Task: estimate the r²SCAN result for Pd solute at the hcp Ru Σ7 (0001) twist grain boundary (solute at the Ru site with the most free volume, 1 atom per 1.33 nm²) (remark: this method missed its lab check).
Answer: dopant or impurity segregation energy, bulk Ru substitutional site as zero (negative if trapped) -0.44 eV